DFT results

When interstitial H near the Al2O3/InAs(001) interface, the InAs being In-terminated (7.1 Å into the InAs from interface 1, the upper cation-terminated (001) face of InAs against Al2O3, bonded to 1 As at charge +1, bonded to 1 In at charge -1) is calculated with HSE06 (remark: one site in one model; this method missed its lab check), the isotropic part of the 115In hyperfine tensor at the atom with the largest spin, charge state 0 is 3389.2 MHz.

We ran HSE06 on a P vacancy near the interface of Al2O3 on In-terminated InP(001) (4.9 Å into the InP from interface 2, the lower cation-terminated (001) face of InP against Al2O3, at a site bonded to 4 In) (remark: one site in one model; this method missed its lab check) and found that its isotropic part of the 115In hyperfine tensor at the atom with the largest spin, charge state 0 is 1875.8 MHz.

When interstitial In near the a-HfO2/a-InGaZn4O7 interface (host a-HfO2, depth from interface 1: 0.4 Å, bonded neighbors: 4 O at q = +3, 3 O at q = +1) is calculated with HSE06 (remark: one site in one model; the defect moves or rebonds away from this site; this method missed its lab check), the isotropic part of the 115In hyperfine tensor at the atom with the largest spin, charge state +2 is 6436.9 MHz.

When In on As's site near the interface of HfO2 on In-terminated InAs(001) (8.2 Å into the InAs from interface 1, the upper cation-terminated (001) face of InAs against HfO2, at a site bonded to 4 In) is calculated with HSE06 (remark: one site in one model; this method missed its lab check), the isotropic part of the 115In hyperfine tensor at the atom with the largest spin, charge state +1 is -201.5 MHz.